Calculated properties

formula; case; functional; remark; formation energy of the defect in the 0 charge state [eV]
a-InGaZnO (In:Ga:Zn = 2:2:1) with one O atom replaced by N; on O site, pre-defect bond distances 1.91 Å to Zn and 2.14/2.18/2.25 Å to In, EC − EF = 0, w.r.t. ½N2 and ½O2; r2SCAN meta-GGA; "a learned potential made the glass; not checked against measurements, and a related check on crystals missed; a single hole may be bound too weakly; one site in one model"; 4.85